First-principles data

With RPBE//rev-vdW-DF2, we obtain for CH<sub>3</sub>CH<sub>2</sub>C(O)CCCHCHCH* + O* → CH<sub>3</sub>CH<sub>2</sub>C(O)CCCHCHC* + OH* on Mo(321) a ΔE‡ from the separately adsorbed reactants of 1.28 eV.
Calculations on the aqueous-phase process H<sub>3</sub>PO<sub>4</sub> + Ge(OH)<sub>3</sub>(NH<sub>2</sub>) → NH<sub>3</sub> + P(O)(OH)<sub>2</sub>(OGe(OH)<sub>3</sub>) (pure water as a continuum only, non-dissociated solutes at 1 mol/L) with ωB97M-V/SMD//B3LYP-D4 (remark: checked against only a few measurements) yield a Gibbs free energy of reaction at 25 °C of -16.1 kJ mol⁻¹ and a change in electronic energy on reaction of -26.8 kJ mol⁻¹.
Calculations on the etch step (*Si)Si(OH)3 + HF(g) → *SiH + SiF(OH)3(g) (HF breaking the last Si-Si back bond; once the site has reacted with 2 H2O) on Si(100)-(2×1):H with one H on each dimer atom (surface unit cell of 1.18 nm²) with ωB97M-V//r2SCAN+rVV10 with a CCSD(T) cluster correction (remark: not checked against measurements) yield a binding energy of the reactant on the surface before reaction (negative if bound) of -0.41 eV, a reaction energy at infinite separation of both reactants and products of -1.53 eV, an energy of the adsorbed product state with respect to the separated reactants of -1.97 eV and a desorption energy (E<sub>des</sub>) of the gas-phase product of 0.44 eV.
Calculations on the reaction HfH2* + F* + H2(g) → HfH3* + HF(g) at a top Hf atom (originally bonded to 5 F and 1 O) on am-HfO<sub>2</sub> with 6.7 F per nm² of surface (surface unit cell of 1.19 nm²) with HSE06-D3(BJ)//r2SCAN+rVV10 (remark: not checked against measurements; one patch of a glass that a learned potential made; the surface is metastable, as it has a lower form) yield a reaction energy of the ligand's uptake of 1.87 eV.
With r2SCAN+rVV10 on rev-vdW-DF2 geometries, we obtain for an ordered monolayer of the amine C10H6F17N (R-NH2 → RNH2*, R = 1H,1H,2H,2H-perfluorodecyl) on clean (111) facet of Cu<sub>2</sub>O (remark: not checked against measurements; a non-stoichiometric surface may be more stable; a small difference, which magnifies errors; at one density or more, includes a rearrangement of the surface) a differential reaction energy per molecule from 2.15 to 3.23 molecules/nm² (negative = favorable) of -2.6 eV.
Calculations on Al-substituted polar orthorhombic Hf<sub>0.5</sub>Zr<sub>0.5</sub>O<sub>2</sub> with Al on 6.25% of cation sites and 1.56% of the O sites vacant to compensate it (biaxially strained (+2%) (001) film, one Hf<sub>15</sub>Zr<sub>15</sub>Al<sub>2</sub>O<sub>63</sub> special quasi-random supercell, monodomain state, direction 1 the long axis and direction 3 the polar axis, with P measured from fluorite) with PBEsol (remark: not checked against measurements) yield a stress-form piezoelectric constant (e33) of -1.77 C/m2, a stress-form piezoelectric constant (e31) of -2.70 C/m2, a stress-form piezoelectric constant (e32) of -1.76 C/m2, a stress-form piezoelectric constant (e15) of -0.58 C/m2 and a stress-form piezoelectric constant (e24) of 0.79 C/m2.
With rev-vdW-DF2 on r2SCAN+rVV10 geometries, we obtain for one cesium atom on free-standing monolayer 1H-MoS<sub>2</sub> with a vacancy of one molybdenum and three of its sulfur neighbours (cut from the upper face) (remark: not checked against measurements) an E<sub>a</sub> for penetration of the sheet from above, from the landing site of 5.08 eV and an activation energy for passing through the sheet from below, starting from the landing site of 5.10 eV.
With ωB97X-D3(BJ), we obtain for gaseous SiF(NH3)⁺ (singlet, cation of: amminefluorosilicon) a Si–F distance of 1.581 Å, a Si–N distance of 2.008 Å and a F–Si–N angle of 90 degrees.
Calculations on N(CH<sub>3</sub>)<sub>3</sub> transfer from adsorbed AlH(N(CH<sub>3</sub>)<sub>3</sub>) to the Ru(0001) surface (leaving adsorbed AlH) with RPBE//rev-vdW-DF2 (remark: this method puts whole depositions too far uphill) yield a reaction energy for separately adsorbed reactants and products of 1.04 eV.
Calculations on the etch step HBr(g) → Br (on 1 Al) + H (on 1 O) (HBr splitting its H-Br bond, starting over Al and O) on amorphous Al<sub>2</sub>O<sub>3</sub> slab carrying 7.2 F atoms per nm² of surface (1.11 nm² supercell) with rev-vdW-DF2//r2SCAN+rVV10 (remark: not checked against measurements; a lower path may exist; a surface atom is also pulled from its site; one patch of a glass that a learned potential made; the surface is metastable, as it has a lower form) yield an E<sub>a</sub> (from the adsorbed state) of 0.38 eV and a saddle-point energy relative to the separated-reactant asymptote of -0.23 eV.
With PBEsol ΔSCF on HSE06 geometries, we obtain for an O atom (bonded to 2 Si at 1.63 to 1.65 Å with an angle of 131°; 3.0 Å from the defect's centre; 0.9 Å into the amorphous SiO2 from the interface at the Si face (0001) of 4H-SiC) at a regular C-C bond with added H (charge -1; 0.5 Å into the 4H-SiC from the interface at the Si face (0001) of 4H-SiC) in a stack of model 4 of a 4H-SiC slab with SiO<sub>2</sub>-covered polar surfaces (remark: atoms' shifts narrowly missed their lab check; one small model of the interface; the named bond stays whole, and another breaks) an O 1s CLS vs. mean BE inside defect-free a-SiO<sub>2</sub> of -1.27 eV, an O 1s ΔBE (initial-state part, ref. mean BE inside a-SiO<sub>2</sub> without the defect) of -0.64 eV and a core-hole relaxation contribution to the O 1s chemical shift vs. the defect-free a-SiO<sub>2</sub> interior average of -0.63 eV.
With r2SCAN+rVV10, we obtain for the band of the rock of CH2 bonded to C and N (mixed with the rock of CH3 bonded to C; the lower in wavenumber of 2 such; 3 modes per cell) at the reacting site after the step O-H* + Hf(NEtMe)4 → O-Hf(NEtMe)3* + HNEtMe on a-SiO<sub>2</sub> with 4.1 surface OH sites per nm² (1.5 nm² supercell) (remark: such values missed their lab check in r2SCAN+rVV10; one small patch, and a learned potential made the glass; the product may have lower forms) an intensity-weighted mean harmonic frequency of 798 1/cm and a harmonic vibrational frequency upon H-to-D isotopic substitution of 591 1/cm.
Calculations on the gas-phase reaction GeCl3(dmp) → GeCl3 + dmp (dmp: 3-dimethylaminopropyl) with a collision-limit estimate on ωB97M(2)//PBE0-D3(BJ) (remark: not checked against measurements) yield a log10(k∞,max/s⁻¹) at 200 °C of -16.9, a log10(k∞,max/s⁻¹) at 300 °C of -10.3 and a log10(k∞,max/s⁻¹) at 400 °C of -5.6.
With transition-state theory on PBE0-D3(BJ), we obtain for the gas-phase reaction Ge(NEtMe)4 → Ge(NHMe)(NEtMe)3 + C2H4 (remark: not checked against measurements) a base-10 logarithm of the high-pressure limiting rate constant (in s⁻¹) at 200 °C of -16.2, a base-10 logarithm of the high-pressure limiting rate constant (in s⁻¹) at 300 °C of -10.9 and a base-10 logarithm of the high-pressure limiting rate constant (in s⁻¹) at 400 °C of -7.2.
Calculations on an O atom (bonded to 2 In and 1 Ga; to 2 In, 1 Ga and 1 Zn without the defect; 2.14 Å from the defect) at an O vacancy holding two H (charge +2; as one H on metal and a hydroxyl; the missing O was bonded to 3 Zn; nearest metals Zn at 1.8 Å, Zn at 2.2 Å, Zn at 2.5 Å, Zn at 3.2 Å and In at 3.7 Å) in non-crystalline InGaZnO<sub>4</sub> formed by cooling at 270 kelvin per picosecond with r2SCAN (remark: not checked against measurements; a learned potential made the glass; without the cell's charged background, about 0.2 eV higher per unit of positive charge; with the core hole its sign may differ) yield an initial-state oxygen 1s core-electron binding energy minus its mean value in the film without defects of 0.00 eV and an initial-state ΔBE(O 1s) vs. the same atom without the defect of -0.35 eV.
Calculations on La-substituted polar orthorhombic Hf<sub>0.5</sub>Zr<sub>0.5</sub>O<sub>2</sub> with La on 6.25% of cation sites and 1.56% of the O sites vacant to compensate it ((111) thin film, in-plane biaxial strain -2%, one Hf<sub>15</sub>Zr<sub>15</sub>La<sub>2</sub>O<sub>63</sub> quasirandom supercell, homogeneous ferroelectric switching with the path passing through the tetragonal polymorph) with r2SCAN+rVV10 yield a transition-state cell volume normalised by the number of cation sites of 33.77 Å3 and a computed energy gap (at the transition state) of 3.96 eV.
Calculations on the elementary step SiHF* → SiF* + H* on the Si-terminated (011) surface of MnP-type RhSi (axes b < a < c) with harmonic transition-state theory on RPBE//rev-vdW-DF2 yield a log10 of the forward rate coefficient in s⁻¹ at 200 °C of 9.4, a log10 of the forward rate coefficient in s⁻¹ at 300 °C of 10.0, a log10 of the forward rate coefficient in s⁻¹ at 400 °C of 10.3 and a log10 k<sub>b</sub> (s⁻¹ per site, unit coverages) at 300 °C of 9.0.
With r2SCAN+rVV10, we obtain for the reaction Si-O + H2O → Si-OH + H-O of one molecule with one Si-O bond in glassy Hf<sub>2</sub>Si<sub>2</sub>O<sub>5</sub>N<sub>2</sub> (attack at the Si of one SiO3N1 unit, 1.59 Å bond taken as typical, leaving O shared by 2 Si with a bridging angle of 171°) (remark: not checked against measurements; a learned potential made the glass; other bonds change too; the search is unsure in glasses with a metal) an E(pre-reaction complex) − E(empty glass) − E(free molecule) of -1.84 eV.
Calculations on vanadium at the aluminum position in wurtzite aluminum nitride with r2SCAN with HSE06 band edges (remark: this method missed its lab check on levels) yield an E<sub>ZPL</sub> (electron capture, initial charge +1) of 2.99 eV, a structural relaxation energy after a defect of charge +1 captures an electron of 0.75 eV, a mean phonon energy of the q → q − 1 electron-capture transition with q = +1 of 92 meV, a Huang–Rhys factor S (lower bound, electron capture, q = +1) of 8.2, a classical energy barrier to non-radiative electron capture by the defect in charge state +1 of 1.66 eV and a PL FWHM (300 K, electron capture, initial charge +1) of 0.64 eV.
Calculations on the gas-phase reaction SF4 → SF3 + F with a collision-limit estimate on ωB97M(2)//PBE0-D3(BJ) (remark: not checked against measurements) yield a log10(k∞,max/s⁻¹) at 200 °C of -24.9, a log10(k∞,max/s⁻¹) at 300 °C of -17.3 and a log10(k∞,max/s⁻¹) at 400 °C of -12.1.
With RPBE//rev-vdW-DF2, we obtain for the reaction Al(CH3CH(CH2)CH3)3* + Ni(tmeda)Cl2* → Al(CH3CH(CH2)CH3)3Cl* + Ni(tmeda)Cl* on Al/Ni-terminated NiAl(110) (tmeda: tetramethylethylenediamine) (remark: only an estimate, as no saddle converged) a ΔE‡ from the separately adsorbed reactants of 1.06 eV.
Calculations on cadmium at the carbon position (Cd<sub>C</sub>) in 4H-silicon carbide (site 2b, first coordination shell 4 × Si, average site–Si distance 1.88 Å) with HSE06 (remark: a further charge may be stable; a charge may not be stable) yield a lowest stable charge state of -2 e.
With LAK on r2SCAN geometries, we obtain for ZnO (P63mc) with Cd on 2.78% of the Zn sites (1.2×10²¹ cm⁻³) (periodic array of neutral dopants, at the undoped r2SCAN lattice, no spin-orbit coupling) (remark: not checked against measurements) an E<sub>V</sub>(doped) − E<sub>V</sub>(undoped) with the host cores aligned of 0.020 eV, a valence-band-edge spectral weight after doping of 97 %, a VBM weight on Cd of 0.8 %, a doping-induced conduction band edge shift (aligned at the host cores) of -0.029 eV, a Bloch character retained by the conduction band edge of 100 % and a fraction of the conduction band edge state on cadmium of 3.5 %.
Calculations on Si<sub>2</sub>Cl<sub>6</sub> adsorbed on a β-Si<sub>3</sub>N<sub>4</sub>(0001) surface terminated with 6.0 OH nm⁻² and 6.0 NH nm⁻² (molecularly adsorbed at 0.67 per nm²) with HSE06-D3//r2SCAN+rVV10 (remark: not checked against measurements; partly dissociated, with a bond stretched by over 18%; the surface is metastable, as it has a lower form; a bond of the surface opens) yield an adsorption energy E<sub>ads</sub> (negative = exothermic) of -1.05 eV.
Calculations on an isolated pair of neutral Sr and Os atoms (lowest electronic state found, relative to the separate atoms) with scalar-relativistic PBE0 (remark: not checked against measurements) yield a two-body interaction energy at 0.8 Å separation of 607.5 eV, a two-body interaction energy at 0.9 Å separation of 369.4 eV and a two-body interaction energy at 1 Å separation of 226.2 eV.
Calculations on magnesium at the titanium position (Mg<sub>Ti</sub>) in rutile (titania) (charge -1, spin 1/2, about Cs symmetry, nucleus: Ti with 6 O at 1.85 to 2.10 Å, 2.1 Å from the atom with the most spin) with PBEsol on HSE06 geometries (remark: this charge is never the stable one) yield an A<sub>iso</sub>(⁴⁷Ti) of 2.03 MHz, an axial component of the ⁴⁷Ti hyperfine tensor, (A∥ − a<sub>iso</sub>)/2 of -0.19 MHz, a ⁴⁷Ti quadrupolar coupling constant of -6.92 MHz and a Voronoi spin population of the atom of -0.022 electrons.
Calculations on substitutional Cl on the Al sublattice at the Σ5 (310)/[001] STGB in θ-CuAl<sub>2</sub> (Γ = 1/0.91 atoms/nm²) with RPBE (remark: not checked against measurements) yield a change in ideal work of separation per segregant atom, Rice-Wang thermodynamic model, segregant at its most favourable site on either fracture surface (negative if embrittling) of -2.02 eV.
Calculations on a shorted capacitor of polar (Pca21) Hf0.5Zr0.5O2 (001) between NiO2-ended LaNiO3(001) electrodes (8 cation planes thick, ordered alloy, cubic perovskite LaNiO3 strained to fit the film, abrupt single-domain model, polarization counted from cubic fluorite, at the interface that the polarization points toward) with r2SCAN+rVV10 (remark: not checked against measurements; the electrode is strained by up to 6.2%; an electrode reconstructed) yield an interlayer spacing between the last cation layer of the film and the first electrode layer of 1.84 Å, an intralayer buckling of the electrode's 1st layer of 0.71 Å, a Q<sub>Bader</sub>/A of the electrode's nearer half of -3.89 e/nm², an average atoms-in-molecules (AIM) charge q(O) of the film's outermost oxygen of -1.15 e and a Δz<sub>max</sub> of the film's O beyond its outermost cations of 0.14 Å.
With ωB97M-V/C-PCM//B3LYP-D4, we obtain for the aqueous cleavage of the Zn-O bond of Zn(OH)(H2O)2-OZn(OH)(H2O)2 (a cluster model of an oxide of In, Ga, Zn or Sn, such as IGZO or ITO) by HF2⁻ (3 further explicit waters, etchant at 1 mol/L, a path on which the metal first binds the new group) (remark: this method missed its lab check; the metal has fewer neighbors than in many solids, so may react far more easily than its film; the metal may hold too few waters; ωB97M-V's barriers on metals are below measured ones; forms with a further bridge, which can be much lower, were left out) a Δ‡G at 25 °C (greatest increase from the reactants or any preceding local minimum, counting those off the path) of 41.3 kJ mol⁻¹ and a log10(k<sub>Eyring</sub>/s⁻¹) per bond at 25 °C with 1 mol/L etchant of 5.6.
Calculations on a freestanding 0.8-nm-thick (110)-oriented thin film of cubic cobalt aluminide (CoAl) (Pm-3m) (4-atomic-layer film with current flowing along [1-10] at 300 K) with PBEsol (remark: not checked against measurements) yield a ballistic electrical conductance per unit transverse length of 5.76 G₀/nm, a G<sub>ballistic</sub>/A of 0.559 ×10¹⁵ S/m², a ballistic conductance per unit area relative to bulk of 1.28 and a conductivity normalised by its bulk value at the same constant τ of 0.897.
Calculations on hexagonal hafnium osmium silicide HfOsSi (P-62m) (r²SCAN geometry) with r2SCAN with spin–orbit coupling + Boltzmann transport with a constant relaxation time (remark: the same calculation in r2SCAN missed its lab check on Hall coefficients for a constant mean free path; a component's sign depends on the scattering that is assumed; so anisotropic that a polycrystal's value can lie far from the mean) yield a low-field ordinary Hall constant at 295 K for a field applied along the a direction (positive if hole-like) of -0.458 ×10⁻¹⁰ m³/C, an ordinary weak-field Hall coefficient at 295 K with the field along the c axis (negative for electron-like carriers) of -14.9 ×10⁻¹⁰ m³/C and a direction-averaged ordinary low-field Hall coefficient R<sub>H</sub> at 295 K (negative for electrons) of -5.29 ×10⁻¹⁰ m³/C.
Calculations on gaseous AlH3(NHMe2)⁺ (doublet, cation of: (dimethylamine)trihydridoaluminium) with ωB97X-D3(BJ) yield a distance from the Al centre to the nearest ligand H atom of 1.555 Å, a maximum centre-to-ligand Al–H distance of 1.675 Å, an Al–N distance of 1.944 Å, a narrowest H–Al–H angle of 54 degrees, a ∠(H–Al–H)_max of 131 degrees and a smallest ∠(H–Al–N) of 107 degrees.